Formula; System; Functional; Remark; Nuclear quadrupole coupling constant C_Q of ¹⁷O [MHz]; Quadrupolar asymmetry parameter ηQ
amorphous InGaZnO4; "O atom (bonded to 1 Ga and 3 Zn; 2.45 Å from the defect) at interstitial H (charge -1; as H on metal; nearest metals Zn at 1.7 Å, Zn at 1.8 Å, In at 2.2 Å, Zn at 2.5 Å and In at 3.2 Å)"; r²SCAN; "such values missed their lab check; a learned potential made the glass; usually not the lowest form at this charge"; -1.76; 0.85